First-principles data

[MN15-L] AcInS2 (space group P2_1/m, no. 11) (remark: doubtful): m_e* = 0.60 m0
[GGA-PBEsol] V4Mo3 (space group R-3m, no. 166): average volume per atom = 13.9 A^3/atom